monoclinic Hf2Zr3C5 (C2/m) by DFT-PBEsol -> density of states N(E) averaged over approximately EF ± 0.2 eV 0.151 states/eV per atom, GH 178.0 GPa, VRH Young's modulus 428.7 GPa, ν_VRH 0.204, polycrystalline longitudinal sound velocity 7.230 km/s, aggregate shear-wave velocity VS 4.408 km/s